Crystal & Symmetry & Case & Method & Remark & M$_{tot}$ per cell [Bohr magnetons] & Largest local magnetic moment (spin contribution) [Bohr magnetons] \\
\hline
orthorhombic lithium metatitanate (Li$_2$TiO$_3$) & Immm & neutral Ti-site vacancy, 30 atoms/cell & DFT (PBEsol) & - & 4 & 0.439 \\
FeSi-type osmium monosilicide & P2$_1$3 & neutral Si antisite on the Os site, 32 atoms/cell & DFT (PBE) & doubtful: the moment doesn't fit the electron count, so bands are partly filled on this k-mesh & 0.934 & 0.083 \\